Simulation summary

finite-field PBEsol gives those unreacted N-H bonds that were held in place (18 per cell) around the step N-H* + Hf(OMe)4 → N-Hf(OMe)3* + MeOH on β-Si3N4(0001) with 6.0 NH2 and 6.0 NH per nm² (1.5 nm² cell) (remark: not checked against measurements; each bond is taken as a local mode) a total integrated IR intensity of their stretching bands before the step (out-of-plane polarization) of 175 km/mol.

finite-field PBEsol gives those unreacted O-H bonds that were held in place (5 per cell) around the step O-H* + O-SiMe2(NMe2)* → (O)2SiMe2* + HNMe2 (earlier: SiMe2(NMe2)2 binds at O-H and loses NMe2 as HNMe2) on a-InGaZnO₄ (6.9 OH/nm²) (A_cell = 1.2 nm²) (remark: not checked against measurements; one small patch, and a learned potential made the glass; the product may have lower forms; each bond is taken as a local mode) a total IR absorption intensity of these bonds' stretches in the step's product state (E-field along the surface normal) of 66 km/mol.